Simulation summary

At the LDA level, orthorhombic dicobalt phosphide (+2.4% biaxial strain parallel to (100)) shows a strain energy per atom of 11.77 meV atom⁻¹ and a mean in-plane stress σ∥ (positive = tensile) of 7.411 GPa.
According to PET-OMat-S (machine-learned potential), cubic indium nitride (+3% [110] uniaxial strain) has a strain energy per atom of 6.747 meV atom⁻¹ and a stress along the uniaxial loading direction (positive for tension) of 4.319 GPa.
According to MACE-MPA-0 (machine-learned potential), Mg₂GeO₄ (magnesium orthogermanate) [P3̄m1] (+0.5% biaxial strain parallel to (0001)) has a strain energy per atom of 0.365 meV atom⁻¹ and a mean in-plane stress σ∥ (positive = tensile) of 1.022 GPa.
According to GFN1-xTB (tight binding), In2Ga2AlN5 [Imm2] (+1% biaxial strain in the (001) plane) has a strain energy per atom of 1.060 meV atom⁻¹ and a mean in-plane stress σ∥ (positive = tensile) of 1.187 GPa.
According to PET-OMat-S (machine-learned potential), Nb₃VC₂ [P3m1] ([0001]–[112̄0] shear strain: +1.2%) has a strain energy per atom of 0.301 meV atom⁻¹ and a τ_shear of 0.655 GPa.
According to PBE, ordered Ge₀.₅Si₀.₅O₂ [Cmmm] (+0.75% biaxial strain parallel to (001)) has a strain energy per atom of 1.099 meV atom⁻¹ and a mean in-plane stress σ∥ (positive = tensile) of 2.856 GPa.
According to GFN1-xTB (tight binding), ordered In₀.₄Ga₀.₆P [R3m] (-1.5% biaxial strain parallel to (0001)) has a strain energy per atom of 4.796 meV atom⁻¹ and a mean in-plane stress σ∥ (positive = tensile) of -2.210 GPa.
According to PET-OMat-S (machine-learned potential), LaYO₃ (lanthanum yttrium oxide) [P3̄m1] (-3% biaxial strain parallel to (0001)) has a strain energy per atom of 21.99 meV atom⁻¹ and a mean in-plane stress σ∥ (positive = tensile) of -7.840 GPa.
According to PW91, an atomically thin sheet of BN (boron nitride) (under an in-plane biaxial strain of +0.8%) has a strain energy per atom of 3.757 meV atom⁻¹ and an average in-plane stress σ2D (+ tensile, − compressive) of 2.733 N/m.
According to MACE-MPA-0 (machine-learned potential), Cu₄Ag₂GaSn [Amm2] (-2% biaxial strain parallel to (010)) has a strain energy per atom of 1.877 meV atom⁻¹ and a mean in-plane stress σ∥ (positive = tensile) of -0.992 GPa.
At the GFN1-xTB (tight binding) level, ordered Ge₀.₁₂₅Si₀.₈₇₅ [P4̄3m] (-1.5% biaxial strain parallel to (001)) shows a strain energy per atom of 4.175 meV atom⁻¹ and a mean in-plane stress σ∥ (positive = tensile) of -2.031 GPa.
At the r2SCAN level, NaYbS2 [R-3m] (+2% uniaxial strain along [0001], other dimensions held) (remark: 4f levels left out) shows a strain energy per atom of 1.993 meV atom⁻¹ and a stress along the uniaxial loading direction (positive for tension) of 1.491 GPa.